Calculated properties

orthorhombic WRh intermetallic (No. 51), +2.4% equibiaxial strain in (010) by r²SCAN -> unit-cell parameter a 4.531 Å, lattice parameter b 2.710 Å, lattice parameter c 4.936 Å, density 15.71 g cm⁻³, average nearest-neighbour interatomic distance 2.710 Å, d_min(Rh–first shell) 2.710 Å
tetragonal silver gold aluminum sulfide AgAuAl2S4 (No. 82) by PBEsol+D3 -> hole effective mass (harmonic mean over directions) 0.652 m₀, Hill-averaged shear modulus GH 14.19 GPa, Hill Young's modulus EH 40.34 GPa, highest zone-center phonon frequency of the computed cell 467.3 cm-1, Poisson's ratio (Voigt–Reuss–Hill average) 0.422, longitudinal wave velocity of the polycrystalline aggregate 4.587 km/s
PtRuNi2Si2 (P4mm) by r²SCAN -> E_form -0.56 eV per atom
VNi (P4/mmm) by rMS-RPBEl -> D(E) averaged from about 0.2 eV below to about 0.2 eV above EF 0.896 states/eV per atom, average band velocity magnitude at EF 3.701 10⁵ m/s
orthorhombic scandium indium aluminum nitride Sc2InAlN4 (No. 65) by GGA-PBEsol -> E_form -1.22 eV per atom
tetragonal beryllium mercury zinc selenide BeHg2Zn2Se5 (No. 119), +1.2% uniaxial deformation along [100] by r²SCAN -> frequency of the lowest Γ-point optical mode (negative values denote imaginary frequencies) 22.29 cm-1
trigonal GaBP2 (No. 156), (0001) biaxial strain, ε∥ = +3%, ε⊥ = 0 by r²SCAN (remark: without LO-TO splitting) -> highest phonon wavenumber at q = 0 (without LO–TO splitting) 722 cm-1
rhombohedral scandium vanadium oxide ScVO3 (No. 161) by MACE-MPA-0 (machine-learned potential) -> bulk modulus B0 180 GPa
tetragonal VPt5 intermetallic (No. 123) by HSE06 -> frequency of the lowest Γ-point optical mode (negative values denote imaginary frequencies) 48.04 cm-1
tetragonal HfTiMoAg intermetallic (No. 99) by WC -> D(E) averaged from about 0.2 eV below to about 0.2 eV above EF 0.827 states/eV per atom, average band velocity magnitude at EF 3.663 10⁵ m/s
rhombohedral bismuth gallium fluoride BiGaF6 (No. 148) by GAM -> mean electronic dielectric constant ε∞ 2.572, n_avg (long-wavelength limit, mean over directions) 1.604, optical birefringence (extraordinary minus ordinary) 0.018
beta-MoB (Cmcm), +3.6% biaxial strain in the (100) plane by MACE-MPA-0 (machine-learned potential) -> strain-induced change in total energy 47.22 meV/atom, average in-plane stress (σxx + σyy)/2 (tensile > 0) 19.44 GPa
InGa3P2As2 (P3m1), at 2 GPa by HSE06 (remark: without LO-TO splitting) -> highest phonon wavenumber at q = 0 (without LO–TO splitting) 384 cm-1
cubic NbAgCo4 intermetallic (No. 216) by optPBE-vdW -> bulk modulus B0 179 GPa
trigonal HfSn3SSe7 (No. 156), -2.4% equibiaxial strain in (0001) by r2SCAN+D3(BJ) -> perpendicular strain ε⊥ along the (0001) normal 1.583 %
trigonal KFeO6Cl (No. 149) by MACE-MPA-0 (machine-learned potential) -> Hill-averaged shear modulus GH 15.15 GPa, Hill Young's modulus EH 39.82 GPa, c11 98.42 GPa, c12 60.96 GPa, c13 2.56 GPa, c33 44.75 GPa
InGa2AlP4 (I-42m) by GGA-PBEsol (remark: without LO-TO splitting) -> highest phonon wavenumber at q = 0 (without LO–TO splitting) 445 cm-1
Nb3W2Mo (Amm2) by GGA-PBEsol -> D(E) averaged from about 0.2 eV below to about 0.2 eV above EF 0.620 states/eV per atom, Hill-averaged shear modulus GH 86.86 GPa, Hill Young's modulus EH 233.1 GPa, direction-averaged Drude plasma frequency 7.693 eV, directionally averaged resistivity–mean free path product 7.130 10⁻¹⁶ Ω m², Poisson's ratio (Voigt–Reuss–Hill average) 0.342
tetragonal yttrium indium aluminum nitride YInAl2N4 (No. 82), (001) biaxial strain, ε∥ = +4.5%, ε⊥ = 0 by LDA -> strain-induced change in total energy 54.10 meV/atom, average in-plane stress (σxx + σyy)/2 (tensile > 0) 13.62 GPa
tetragonal ZrPd2 intermetallic (No. 139) by N12 -> computed bandgap energy 0.00 eV
H4NF (P-43m), +4.5% shear strain between [110] and [001] by LDA -> strain-induced change in total energy 1.245 meV/atom, shear stress 1.642 GPa
orthorhombic Mo2RhPt intermetallic (No. 47) by GGA-PBEsol -> unit-cell parameter a 2.701 Å, lattice parameter b 3.988 Å, lattice parameter c 5.413 Å, density 13.95 g cm⁻³, average nearest-neighbour interatomic distance 2.660 Å
rhombohedral zinc selenide ZnSe (No. 160), +2% equibiaxial strain in (0001) by HSE06 -> unit-cell parameter a 4.109 Å, lattice parameter c 39.10 Å, density 5.031 g cm⁻³, average nearest-neighbour interatomic distance 2.475 Å, d_min(Se–first shell) 2.473 Å, longest Se–neighbour distance in the first coordination sphere 2.499 Å [measured: unstrained ZnSe (F-43m): density 5.26 g/cm³ (300 K)]
monoclinic K2CrOCl5 (No. 8) by HSE06 -> max. atomic spin moment ms 1.116 Bohr magnetons